Computed values

GeC (germanium carbide) [P3m1], pressure: 6 GPa / PET-MAD-S 1.6+D3(BJ) (machine-learned potential) / V/N: 11.5 Å³ per atom
CuAl3As2S2 [P-4m2] / PET-OMat-S (machine-learned potential) / V/N: 21.0 Å³ per atom
Li5PSe [P4/mmm] / vdW-DF3-opt2 / V/N: 15.0 Å³ per atom
AgZn₇Pt [Fmm2] / HSEsol / V/N: 14.3 Å³ per atom
Sn₃Sb₂Se₆ [P3̄1m] / PBEsol / V/N: 27.8 Å³ per atom
Sr₃WO₆ (tristrontium tungstate) [Fm3̄m], pressure: 3 GPa / r2SCAN / V/N: 15.1 Å³ per atom
In₂AgAsS₂ [I4̄m2] / PET-MAD-S 1.6+D3(BJ) (machine-learned potential) / V/N: 25.4 Å³ per atom
Al₄Ir₆Rh₃Ag₃ [Cm], pressure: 8 GPa / PBEsol / V/N: 13.9 Å³ per atom